Simulation summary

compound  space group  system  method  remark  result  measured
CaMg5Se6  #12  point defect Va_Mg^{×} (site 2 of 3), 36-atom cell  hybrid DFT (HSE06)  -  calculated width of the largest electronic gap close to EF 3.104 eV; calculated energy gap between occupied and unoccupied states 0.000 eV  -
KRhSe2  R-3m  -  MS-B86bl  -  calculated width of the largest electronic gap close to EF 1.104 eV; calculated energy gap between occupied and unoccupied states 1.104 eV  -
B3 aluminum phosphide  -  point defect W_Al, 1 in 27  HSE06+SOC  doubtful  calculated width of the largest electronic gap close to EF 0.930 eV; calculated energy gap between occupied and unoccupied states 0.930 eV; total magnetic moment per cell 1.035 μ_B; largest atomic spin magnetic moment 0.698 μ_B  undoped AlP (F-43m): band gap = 2.52 eV
Hf4TiS10  P-3m1  -  TM  -  calculated width of the largest electronic gap close to EF 0.592 eV; calculated energy gap between occupied and unoccupied states 0.592 eV  -